Computed values

| compound | symmetry | case | theory | result | experiment |
|---|---|---|---|---|---|
| B1 caesium hydride | - | - | DFT (PBEsol) | lattice constant a 6.261 Å; density 3.624 g/cm³; mean distance to the nearest neighbour 3.131 Å; mean distance from Cs to its 6 nearest neighbours 3.131 Å | a = 6.38 Å (NaCl type (B1)), density = 3.4 g/cm³ (B1) |
| indium monoantimonide | - | (110)-oriented film, ~9 Å thick | DFT (PBEsol) | lattice constant a 4.594 Å; lattice constant b 6.496 Å; mean distance to the nearest neighbour 2.809 Å; height between the outermost atoms 7.580 Å | - |
| HfTiGe2Si2 | F222 | - | DFT (PBE) | lattice constant a 5.043 Å; lattice constant b 8.626 Å; lattice constant c 8.914 Å | - |
| O8SiSn3 | Cmmm | F atom occupying an O lattice site (next to 1 Si and 2 Sn), 1 in every 16 substituted | DFT (PBE) | lattice constant a 6.802 Å; lattice constant b 6.616 Å; lattice constant c 6.274 Å; mean distance from the doped site to its 3 nearest neighbours 2.198 Å; change in volume per atom 3.611 % | - |